Task: estimate the vdW-DF3-opt2 result for TiRhCu (110) (space group I4mm) (slab thickness = 4.4 Å) (remark: doubtful: it includes the strain energy of another functional's geometry).
Answer: surface energy 2.01 J m⁻²

Q: What does PBEsol give for In<sub>2</sub>GeS (110) (space group I-42d) (slab thickness = 8.5 Å)?
A: The surface energy is 0.48 J m⁻².

Q: What does r²SCAN give for Nb<sub>5</sub>W<sub>2</sub> (100) (space group I4/mmm) (slab thickness = 8.0 Å)?
A: The surface energy is 2.96 J m⁻².

Task: estimate the HSE06 result for Pt<sub>2</sub>PdSn<sub>6</sub> (10-10) (space group P-3m1) (slab thickness = 15.7 Å) (remark: doubtful: it includes the strain energy of another functional's geometry).
Answer: surface energy 0.80 J m⁻²

Task: estimate the PET-MAD-S 1.6 (machine-learned potential) result for Hf<sub>2</sub>AlC MAX phase (10-10) (slab thickness = 14.0 Å).
Answer: surface energy 2.69 J m⁻²

Task: estimate the r²SCAN result for TiVC (11-20) (space group R3m) (slab thickness = 4.5 Å).
Answer: surface energy 3.12 J m⁻²

Task: estimate the r2SCAN+SOC result for Au<sub>2</sub>Sn (101) (space group I4/mmm) (slab thickness = 13.6 Å) (remark: doubtful: it includes the strain energy of another functional's geometry).
Answer: surface energy 0.58 J m⁻²

Task: estimate the r²SCAN result for a (100)-oriented surface of Be<sub>4</sub>B (tetraberyllium boride) (space group P4/nmm) (slab thickness = 8.3 Å).
Answer: surface energy 2.13 J m⁻²

Q: What does PET-OMAD-S (machine-learned potential) give for LaPd<sub>2</sub>Ga<sub>2</sub> (100) (space group P4/nmm) (slab thickness = 8.8 Å)?
A: The surface energy is 1.00 J m⁻².

Task: estimate the HSE06 result for Gd<sub>2</sub>B<sub>3</sub>C<sub>2</sub> (010) (space group Cmmm) (slab thickness = 13.6 Å) (remark: doubtful: it includes the strain energy of another functional's geometry).
Answer: surface energy 3.22 J m⁻²

Q: What does HSE03+SOC give for Y<sub>2</sub>CF<sub>2</sub> (11-20) (space group P-3m1) (slab thickness = 5.4 Å) (remark: doubtful: it includes the strain energy of another functional's geometry)?
A: The surface energy is 1.70 J m⁻².

Q: What does CHGNet 0.3.0 (machine-learned potential) give for Rb<sub>2</sub>TcBr<sub>2</sub>I<sub>4</sub> (001) (space group C2/m) (slab thickness = 12.6 Å) (remark: doubtful: a label or description may not fit the structure that was computed)?
A: The surface energy is 0.02 J m⁻².

Q: What does HSE06 give for W<sub>5</sub>Ir<sub>4</sub>Ni (101) (space group P4/mmm) (slab thickness = 10.8 Å) (remark: doubtful: it includes the strain energy of another functional's geometry)?
A: The surface energy is 3.48 J m⁻².

Task: estimate the r2SCAN+D3(BJ)-ATM result for SrZn (001) (space group Pnma) (slab thickness = 15.5 Å).
Answer: surface energy 0.64 J m⁻²

Q: What does PBEsol give for Zr<sub>2</sub>ZnN (001) (space group Cmcm) (slab thickness = 6.6 Å)?
A: The surface energy is 1.79 J m⁻².

Task: estimate the HSE06 result for NiCu<sub>5</sub> (11-20) (space group P-3m1) (slab thickness = 6.3 Å) (remark: doubtful: it includes the strain energy of another functional's geometry).
Answer: surface energy 1.49 J m⁻²